Simulation summary

MS1 gives the neutral Ga self-interstitial in triclinic MgAu₈Ga₂ [P1̄] (vs. pure elements, 33 atoms/cell) (remark: doubtful: it includes the strain energy of another functional's geometry) a formation energy E_f of -0.07 eV. r2SCAN+rVV10 gives neutral Hf on the Mn site in cubic MnHfF₆ [Fm3̄m] (vs. pure elements, 32 atoms/cell) (remark: doubtful: the run may have ended in a false, metastable or unconverged electronic or spin state) a formation energy E_f of 1.97 eV. LDA gives a neutral V interstitial in SrHfV2O8 [P-3m1] (36-atom cell, from the pure elements) (remark: doubtful: it includes the strain energy of another functional's geometry) a formation energy E_f of 2.24 eV. PBEsol predicts that neutral As on the Ga site (next to 1 N) in monoclinic Ga₃B₅N₄As₄ [Cm] (vs. pure elements, 32 atoms/cell) (remark: doubtful: this method may have relaxed the cell to another structure than the given one) has a formation energy E_f of 1.15 eV. PBEsol predicts that neutral Ta on the Ti site in tetragonal Hf₂TiTaN [P4/mmm] (vs. pure elements, 30 atoms/cell) has a formation energy E_f of 0.51 eV. r2SCAN+rVV10 predicts that the neutral Se vacancy (site 2 of 6) in trigonal Sn₅S₄Se₆ [P3m1] (vs. pure elements, 45 atoms/cell) has a formation energy E_f of 1.57 eV. PET-OMat-S (machine-learned potential) predicts that neutral Ga on the Te site (site 4 of 4) in orthorhombic InGa₄Te₇ [Pmn2₁] (vs. pure elements, 24 atoms/cell) has a formation energy E_f of 1.03 eV. HSE06 predicts that the neutral Pd vacancy in tetragonal Pt₄Pd₄Bi [I4/mmm] (vs. pure elements, 27 atoms/cell) (remark: doubtful: it includes the strain energy of another functional's geometry) has a formation energy E_f of 1.05 eV.